Task: estimate the HSE06 on r2SCAN geometries result for an O atom (bonded to 1 In and 3 Ga; 2.39 Å from the defect) at interstitial H (charge -1; as H on metal; nearest metals Ga at 1.6 Å, Ga at 2.6 Å, In at 2.7 Å, Zn at 2.9 Å and Ga at 3.0 Å) in a-InGaZnO₄ (remark: such values missed their lab check; a learned potential made the glass; usually not the lowest form at this charge).
Answer: quadrupole coupling C_Q of ¹⁷O -1.77 MHz